Task: estimate the LAK + Boltzmann transport with a constant relaxation time result for CaNiIn4 (space group Cmcm) (r2SCAN structure, axes a < c < b) (remark: the same calculation in r2SCAN missed its lab check on Hall coefficients for a constant mean free path).
Answer: low-field Hall coefficient R$_{0}$ for H ∥ a at T = 295 K -0.125 ×10⁻¹⁰ m³/C, ordinary R$_{H}$ (B ∥ b, B → 0, 295 K) 0.684 ×10⁻¹⁰ m³/C, initial slope dρ_H/dB of the ordinary Hall resistivity at 295 K for B ∥ c (negative if electron-like) 2.42 ×10⁻¹⁰ m³/C and orientation-averaged normal Hall coefficient at 295 K (low field, negative for n-type conduction) 0.992 ×10⁻¹⁰ m³/C

Q: What does LAK + Boltzmann transport with a constant relaxation time give for tetragonal LaRu$_{2}$Ge$_{2}$ (space group #139) (crystal structure from r2SCAN) (remark: the same calculation in r2SCAN missed its lab check on Hall coefficients for a constant mean free path; so anisotropic that a polycrystal's value can lie far from the mean)?
A: The low-field Hall coefficient R$_{0}$ for H ∥ a at T = 295 K is 3.77 ×10⁻¹⁰ m³/C, the initial slope dρ_H/dB of the ordinary Hall resistivity at 295 K for B ∥ c (negative if electron-like) is 3.29 ×10⁻¹⁰ m³/C and the orientation-averaged normal Hall coefficient at 295 K (low field, negative for n-type conduction) is 3.61 ×10⁻¹⁰ m³/C.

Q: What does LAK + Boltzmann transport with a constant mean free path give for LuRuB4 (space group Pbam) (r2SCAN structure, axes c < a < b) (remark: the same calculation in r2SCAN missed its lab check)?
A: The low-field Hall coefficient R$_{0}$ for H ∥ a at T = 295 K is -5.34 ×10⁻¹⁰ m³/C, the ordinary R$_{H}$ (B ∥ b, B → 0, 295 K) is -8.27 ×10⁻¹⁰ m³/C, the initial slope dρ_H/dB of the ordinary Hall resistivity at 295 K for B ∥ c (negative if electron-like) is -5.56 ×10⁻¹⁰ m³/C and the orientation-averaged normal Hall coefficient at 295 K (low field, negative for n-type conduction) is -6.39 ×10⁻¹⁰ m³/C.

Task: estimate the LAK + Boltzmann transport with a constant relaxation time result for Ag (space group Fm-3m) (r2SCAN structure) (remark: the same calculation in r2SCAN missed its lab check on Hall coefficients for a constant mean free path).
Answer: low-field Hall coefficient R$_{0}$ at T = 295 K -0.876 ×10⁻¹⁰ m³/C

Task: estimate the r2SCAN + spin-orbit coupling + Boltzmann transport with a constant relaxation time result for half-Heusler MgAgSb (crystal structure from r2SCAN) (remark: the same calculation in r2SCAN missed its lab check on Hall coefficients for a constant mean free path; without dispersion, so weakly bound layers or chains may lie too far apart; the mean Hall coefficient's sign depends on the scattering that is assumed).
Answer: low-field Hall coefficient R$_{0}$ at T = 295 K -17.2 ×10⁻¹⁰ m³/C

Task: estimate the r2SCAN + spin-orbit coupling + Boltzmann transport with a constant mean free path result for LaIr2As2 (space group P4/nmm) (r2SCAN structure) (remark: the same calculation in r2SCAN missed its lab check).
Answer: low-field Hall coefficient R$_{0}$ for H ∥ a at T = 295 K 1.40 ×10⁻¹⁰ m³/C, initial slope dρ_H/dB of the ordinary Hall resistivity at 295 K for B ∥ c (negative if electron-like) 5.22 ×10⁻¹⁰ m³/C and orientation-averaged normal Hall coefficient at 295 K (low field, negative for n-type conduction) 2.67 ×10⁻¹⁰ m³/C

Task: estimate the PBEsol + Boltzmann transport with a constant mean free path result for orthorhombic KAu$_{3}$Sn$_{3}$ (space group #59) (r²SCAN geometry, a < b < c setting) (remark: the same calculation in r2SCAN missed its lab check).
Answer: low-field Hall coefficient R$_{0}$ for H ∥ a at T = 295 K 0.890 ×10⁻¹⁰ m³/C, ordinary R$_{H}$ (B ∥ b, B → 0, 295 K) -1.91 ×10⁻¹⁰ m³/C, initial slope dρ_H/dB of the ordinary Hall resistivity at 295 K for B ∥ c (negative if electron-like) -1.20 ×10⁻¹⁰ m³/C and orientation-averaged normal Hall coefficient at 295 K (low field, negative for n-type conduction) -0.740 ×10⁻¹⁰ m³/C

Q: What does PBEsol + Boltzmann transport with a constant mean free path give for Cu2SnTe3 (space group Imm2) (r2SCAN structure, axes a < c < b) (remark: the same calculation in r2SCAN missed its lab check; without dispersion, so weakly bound layers or chains may lie too far apart; it has a gap, or nearly one, in some functional, so may be no metal; a component's sign depends on the scattering that is assumed; so anisotropic that a polycrystal's value can lie far from the mean)?
A: The low-field Hall coefficient R$_{0}$ for H ∥ a at T = 295 K is -21.5 ×10⁻¹⁰ m³/C, the ordinary R$_{H}$ (B ∥ b, B → 0, 295 K) is 43.2 ×10⁻¹⁰ m³/C, the initial slope dρ_H/dB of the ordinary Hall resistivity at 295 K for B ∥ c (negative if electron-like) is -57.8 ×10⁻¹⁰ m³/C and the orientation-averaged normal Hall coefficient at 295 K (low field, negative for n-type conduction) is -12.0 ×10⁻¹⁰ m³/C.

Task: estimate the HSE06 + Boltzmann transport with a constant mean free path result for monoclinic BaIr$_{2}$Si$_{2}$ (space group #14) (r2SCAN-relaxed structure, b < c < a) (remark: the same calculation in r2SCAN missed its lab check; so anisotropic that a polycrystal's value can lie far from the mean).
Answer: orientation-averaged normal Hall coefficient at 295 K (low field, negative for n-type conduction) 3.68 ×10⁻¹⁰ m³/C

Task: estimate the LAK + Boltzmann transport with a constant mean free path result for tetragonal ScNiC$_{2}$ (space group #129) (crystal structure from r2SCAN) (remark: the same calculation in r2SCAN missed its lab check; the mean Hall coefficient's sign depends on the scattering that is assumed).
Answer: low-field Hall coefficient R$_{0}$ for H ∥ a at T = 295 K 0.262 ×10⁻¹⁰ m³/C, initial slope dρ_H/dB of the ordinary Hall resistivity at 295 K for B ∥ c (negative if electron-like) 0.589 ×10⁻¹⁰ m³/C and orientation-averaged normal Hall coefficient at 295 K (low field, negative for n-type conduction) 0.371 ×10⁻¹⁰ m³/C

Task: estimate the HSE06 + Boltzmann transport with a constant relaxation time result for michenerite (BiPdTe) (crystal structure from r2SCAN) (remark: the same calculation in r2SCAN missed its lab check on Hall coefficients for a constant mean free path; without dispersion, so weakly bound layers or chains may lie too far apart; the mean Hall coefficient's sign depends on the scattering that is assumed).
Answer: low-field Hall coefficient R$_{0}$ at T = 295 K -1.85 ×10⁻¹⁰ m³/C

Q: What does LAK + Boltzmann transport with a constant mean free path give for BaAu2Sb2 (space group P21/m) (r2SCAN structure, axes b < a < c) (remark: the same calculation in r2SCAN missed its lab check; without dispersion, so weakly bound layers or chains may lie too far apart; so anisotropic that a polycrystal's value can lie far from the mean)?
A: The orientation-averaged normal Hall coefficient at 295 K (low field, negative for n-type conduction) is 3.30 ×10⁻¹⁰ m³/C.

Task: estimate the PBEsol + Boltzmann transport with a constant mean free path result for BaPd2Sb2 (space group P4/nmm) (r2SCAN structure) (remark: the same calculation in r2SCAN missed its lab check; so anisotropic that a polycrystal's value can lie far from the mean).
Answer: low-field Hall coefficient R$_{0}$ for H ∥ a at T = 295 K 3.56 ×10⁻¹⁰ m³/C, initial slope dρ_H/dB of the ordinary Hall resistivity at 295 K for B ∥ c (negative if electron-like) -1.23 ×10⁻¹⁰ m³/C and orientation-averaged normal Hall coefficient at 295 K (low field, negative for n-type conduction) 1.96 ×10⁻¹⁰ m³/C

Task: estimate the r2SCAN + Boltzmann transport with a constant relaxation time result for hexagonal CaZnSi (space group #194) (crystal structure from r2SCAN) (remark: this method missed its lab check on Hall coefficients for a constant mean free path; the mean Hall coefficient's sign depends on the scattering that is assumed).
Answer: low-field Hall coefficient R$_{0}$ for H ∥ a at T = 295 K 25.7 ×10⁻¹⁰ m³/C, initial slope dρ_H/dB of the ordinary Hall resistivity at 295 K for B ∥ c (negative if electron-like) 177 ×10⁻¹⁰ m³/C and orientation-averaged normal Hall coefficient at 295 K (low field, negative for n-type conduction) 76.0 ×10⁻¹⁰ m³/C

Task: estimate the r2SCAN + spin-orbit coupling + Boltzmann transport with a constant relaxation time result for cubic Sc$_{4}$Ir$_{7}$Si$_{6}$ (space group #229) (crystal structure from r2SCAN) (remark: the same calculation in r2SCAN missed its lab check on Hall coefficients for a constant mean free path; the mean Hall coefficient's sign depends on the scattering that is assumed).
Answer: low-field Hall coefficient R$_{0}$ at T = 295 K -2.34 ×10⁻¹⁰ m³/C

Task: estimate the r2SCAN + spin-orbit coupling + Boltzmann transport with a constant mean free path result for hexagonal SnNb$_{3}$S$_{6}$ (space group #182) (crystal structure from r2SCAN) (remark: the same calculation in r2SCAN missed its lab check; so anisotropic that a polycrystal's value can lie far from the mean).
Answer: low-field Hall coefficient R$_{0}$ for H ∥ a at T = 295 K 8.06 ×10⁻¹⁰ m³/C, initial slope dρ_H/dB of the ordinary Hall resistivity at 295 K for B ∥ c (negative if electron-like) 15.7 ×10⁻¹⁰ m³/C and orientation-averaged normal Hall coefficient at 295 K (low field, negative for n-type conduction) 10.6 ×10⁻¹⁰ m³/C

Q: What does r2SCAN + spin-orbit coupling + Boltzmann transport with a constant mean free path give for La4Rh3 (space group I-43d) (r2SCAN structure) (remark: the same calculation in r2SCAN missed its lab check)?
A: The low-field Hall coefficient R$_{0}$ at T = 295 K is -0.996 ×10⁻¹⁰ m³/C.

Q: What does LAK + Boltzmann transport with a constant mean free path give for SrCdGe (space group Pnma) (r2SCAN structure, axes b < a < c) (remark: the same calculation in r2SCAN missed its lab check; its Fermi surface is small, so slight doping could change this greatly; the mean Hall coefficient's sign depends on the scattering that is assumed)?
A: The low-field Hall coefficient R$_{0}$ for H ∥ a at T = 295 K is -63.5 ×10⁻¹⁰ m³/C, the ordinary R$_{H}$ (B ∥ b, B → 0, 295 K) is -47.8 ×10⁻¹⁰ m³/C, the initial slope dρ_H/dB of the ordinary Hall resistivity at 295 K for B ∥ c (negative if electron-like) is 9.93 ×10⁻¹⁰ m³/C and the orientation-averaged normal Hall coefficient at 295 K (low field, negative for n-type conduction) is -33.8 ×10⁻¹⁰ m³/C.

Task: estimate the PBEsol + Boltzmann transport with a constant mean free path result for Lu2Ni12P7 (space group P-6) (r2SCAN structure) (remark: the same calculation in r2SCAN missed its lab check; a component's sign depends on the scattering that is assumed; so anisotropic that a polycrystal's value can lie far from the mean).
Answer: low-field Hall coefficient R$_{0}$ for H ∥ a at T = 295 K -0.949 ×10⁻¹⁰ m³/C, initial slope dρ_H/dB of the ordinary Hall resistivity at 295 K for B ∥ c (negative if electron-like) 7.24 ×10⁻¹⁰ m³/C and orientation-averaged normal Hall coefficient at 295 K (low field, negative for n-type conduction) 1.78 ×10⁻¹⁰ m³/C

Task: estimate the LAK + Boltzmann transport with a constant mean free path result for hexagonal Ni$_{2}$Ge (space group #194) (crystal structure from r2SCAN) (remark: the same calculation in r2SCAN missed its lab check; the lattice has imaginary phonons at 295 K in one or more functionals).
Answer: low-field Hall coefficient R$_{0}$ for H ∥ a at T = 295 K 0.560 ×10⁻¹⁰ m³/C, initial slope dρ_H/dB of the ordinary Hall resistivity at 295 K for B ∥ c (negative if electron-like) 1.05 ×10⁻¹⁰ m³/C and orientation-averaged normal Hall coefficient at 295 K (low field, negative for n-type conduction) 0.723 ×10⁻¹⁰ m³/C

Q: What does RPBE + Boltzmann transport with electron-phonon scattering give for trigonal Nb$_{2}$C (space group #164) (remark: the same calculation in r2SCAN missed its lab check on Hall coefficients for a constant mean free path; the lattice has imaginary phonons at 295 K in one or more functionals)?
A: The low-field Hall coefficient R$_{0}$ for H ∥ a at T = 295 K is -32.7 ×10⁻¹⁰ m³/C, the initial slope dρ_H/dB of the ordinary Hall resistivity at 295 K for B ∥ c (negative if electron-like) is -23.1 ×10⁻¹⁰ m³/C, the orientation-averaged normal Hall coefficient at 295 K (low field, negative for n-type conduction) is -29.5 ×10⁻¹⁰ m³/C and the phonon-limited Hall mobility at 295 K from direction-averaged transport coefficients is 88 cm²/Vs.

Task: estimate the PBEsol + Boltzmann transport with a constant mean free path result for hexagonal IrSb (space group #194) (crystal structure from r2SCAN) (remark: the same calculation in r2SCAN missed its lab check; the lattice has imaginary phonons at 295 K in one or more functionals; a component's sign depends on the scattering that is assumed).
Answer: low-field Hall coefficient R$_{0}$ for H ∥ a at T = 295 K -0.411 ×10⁻¹⁰ m³/C, initial slope dρ_H/dB of the ordinary Hall resistivity at 295 K for B ∥ c (negative if electron-like) 0.992 ×10⁻¹⁰ m³/C and orientation-averaged normal Hall coefficient at 295 K (low field, negative for n-type conduction) 0.056 ×10⁻¹⁰ m³/C

Q: What does r2SCAN + spin-orbit coupling + Boltzmann transport with a constant mean free path give for PbNb3S6 (space group P63/mcm) (r2SCAN structure) (remark: the same calculation in r2SCAN missed its lab check; so anisotropic that a polycrystal's value can lie far from the mean; numerically unsure, as it hardly conducts in one direction)?
A: The low-field Hall coefficient R$_{0}$ for H ∥ a at T = 295 K is 8.82 ×10⁻¹⁰ m³/C, the initial slope dρ_H/dB of the ordinary Hall resistivity at 295 K for B ∥ c (negative if electron-like) is 16.5 ×10⁻¹⁰ m³/C and the orientation-averaged normal Hall coefficient at 295 K (low field, negative for n-type conduction) is 11.4 ×10⁻¹⁰ m³/C.

Q: What does r2SCAN + Boltzmann transport with a constant mean free path give for LiAg2Al (space group Fm-3m) (r2SCAN structure) (remark: this method missed its lab check)?
A: The low-field Hall coefficient R$_{0}$ at T = 295 K is 0.605 ×10⁻¹⁰ m³/C.

Q: What does LAK + Boltzmann transport with a constant mean free path give for orthorhombic TaSn$_{2}$ (space group #70) (r²SCAN geometry, a < b < c setting) (remark: the same calculation in r2SCAN missed its lab check)?
A: The low-field Hall coefficient R$_{0}$ for H ∥ a at T = 295 K is -4.67 ×10⁻¹⁰ m³/C, the ordinary R$_{H}$ (B ∥ b, B → 0, 295 K) is -0.853 ×10⁻¹⁰ m³/C, the initial slope dρ_H/dB of the ordinary Hall resistivity at 295 K for B ∥ c (negative if electron-like) is 1.31 ×10⁻¹⁰ m³/C and the orientation-averaged normal Hall coefficient at 295 K (low field, negative for n-type conduction) is -1.40 ×10⁻¹⁰ m³/C.

Task: estimate the r2SCAN + spin-orbit coupling + Boltzmann transport with a constant mean free path result for hexagonal Hf$_{3}$Cu$_{4}$Si$_{2}$ (space group #189) (crystal structure from r2SCAN) (remark: the same calculation in r2SCAN missed its lab check; the mean Hall coefficient's sign depends on the scattering that is assumed).
Answer: low-field Hall coefficient R$_{0}$ for H ∥ a at T = 295 K -5.53 ×10⁻¹⁰ m³/C, initial slope dρ_H/dB of the ordinary Hall resistivity at 295 K for B ∥ c (negative if electron-like) 6.92 ×10⁻¹⁰ m³/C and orientation-averaged normal Hall coefficient at 295 K (low field, negative for n-type conduction) -1.38 ×10⁻¹⁰ m³/C

Q: What does r2SCAN + spin-orbit coupling + Boltzmann transport with a constant relaxation time give for hexagonal LiYGa$_{4}$ (space group #187) (crystal structure from r2SCAN) (remark: the same calculation in r2SCAN missed its lab check on Hall coefficients for a constant mean free path; the mean Hall coefficient's sign depends on the scattering that is assumed)?
A: The low-field Hall coefficient R$_{0}$ for H ∥ a at T = 295 K is -2.42 ×10⁻¹⁰ m³/C, the initial slope dρ_H/dB of the ordinary Hall resistivity at 295 K for B ∥ c (negative if electron-like) is 83.7 ×10⁻¹⁰ m³/C and the orientation-averaged normal Hall coefficient at 295 K (low field, negative for n-type conduction) is 26.3 ×10⁻¹⁰ m³/C.

Task: estimate the HSE06 + Boltzmann transport with a constant mean free path result for tetragonal BaMg$_{2}$Sn$_{2}$ (space group #129) (crystal structure from r2SCAN) (remark: the same calculation in r2SCAN missed its lab check; a component's sign depends on the scattering that is assumed; may not be converged; so anisotropic that a polycrystal's value can lie far from the mean).
Answer: low-field Hall coefficient R$_{0}$ for H ∥ a at T = 295 K 5.71 ×10⁻¹⁰ m³/C, initial slope dρ_H/dB of the ordinary Hall resistivity at 295 K for B ∥ c (negative if electron-like) 4.12 ×10⁻¹⁰ m³/C and orientation-averaged normal Hall coefficient at 295 K (low field, negative for n-type conduction) 5.18 ×10⁻¹⁰ m³/C

Task: estimate the LAK + Boltzmann transport with a constant mean free path result for Chevrel-type CdMo$_{6}$S$_{8}$ (crystal structure from r2SCAN) (remark: the same calculation in r2SCAN missed its lab check).
Answer: low-field Hall coefficient R$_{0}$ for H ∥ a at T = 295 K 1.81 ×10⁻¹⁰ m³/C, initial slope dρ_H/dB of the ordinary Hall resistivity at 295 K for B ∥ c (negative if electron-like) -4.46 ×10⁻¹⁰ m³/C and orientation-averaged normal Hall coefficient at 295 K (low field, negative for n-type conduction) -0.281 ×10⁻¹⁰ m³/C

Task: estimate the PBEsol + Boltzmann transport with a constant relaxation time result for C14 Laves phase ScRe$_{2}$ (crystal structure from r2SCAN) (remark: the same calculation in r2SCAN missed its lab check on Hall coefficients for a constant mean free path; the mean Hall coefficient's sign depends on the scattering that is assumed).
Answer: low-field Hall coefficient R$_{0}$ for H ∥ a at T = 295 K -0.247 ×10⁻¹⁰ m³/C, initial slope dρ_H/dB of the ordinary Hall resistivity at 295 K for B ∥ c (negative if electron-like) 5.86 ×10⁻¹⁰ m³/C and orientation-averaged normal Hall coefficient at 295 K (low field, negative for n-type conduction) 1.79 ×10⁻¹⁰ m³/C

Q: What does r2SCAN + spin-orbit coupling + Boltzmann transport with a constant mean free path give for hexagonal GeNb$_{3}$S$_{6}$ (space group #193) (crystal structure from r2SCAN) (remark: the same calculation in r2SCAN missed its lab check; so anisotropic that a polycrystal's value can lie far from the mean)?
A: The low-field Hall coefficient R$_{0}$ for H ∥ a at T = 295 K is 11.3 ×10⁻¹⁰ m³/C, the initial slope dρ_H/dB of the ordinary Hall resistivity at 295 K for B ∥ c (negative if electron-like) is 14.8 ×10⁻¹⁰ m³/C and the orientation-averaged normal Hall coefficient at 295 K (low field, negative for n-type conduction) is 12.5 ×10⁻¹⁰ m³/C.

Q: What does RPBE + Boltzmann transport with electron-phonon scattering give for PtPb (space group P63/mmc) (remark: the same calculation in r2SCAN missed its lab check on Hall coefficients for a constant mean free path)?
A: The low-field Hall coefficient R$_{0}$ for H ∥ a at T = 295 K is -0.810 ×10⁻¹⁰ m³/C, the initial slope dρ_H/dB of the ordinary Hall resistivity at 295 K for B ∥ c (negative if electron-like) is -1.29 ×10⁻¹⁰ m³/C, the orientation-averaged normal Hall coefficient at 295 K (low field, negative for n-type conduction) is -0.968 ×10⁻¹⁰ m³/C and the phonon-limited Hall mobility at 295 K from direction-averaged transport coefficients is 4.5 cm²/Vs.